Task: estimate the r²SCAN result for ScAuIn5 in P4/mmm.
Answer: density 8.270 g/cm³, mean distance to the nearest neighbour 2.933 Å, lattice constant a 4.726 Å, lattice constant c 7.335 Å and mean distance from the Au site to its 8 nearest neighbours 2.847 Å

Task: estimate the vdW-DF3-opt1 result for Hg2GeTe4 in I-4, #82 (+1.12% shear strain between [001] and [100]).
Answer: energy relative to the unstrained cell 0.227 meV/atom and shear stress 0.207 GPa